Simulation summary

Rb2CuVO4 in F-43m by r²SCAN → volume 18.6 Å³/atom
NiSc₂SbO₆ in R3, no. 146 by r2SCAN+U+rVV10 (remark: the magnetic order is undecided) → net magnetic moment 0.10 μB/atom
Sc₂Nb₃Mn₉Al(031) surface in Imma, no. 74 by GGA-PBEsol → surface energy 2.84 J/m2
Hf2GeO2 in P-1 by r²SCAN → volume 16.0 Å³/atom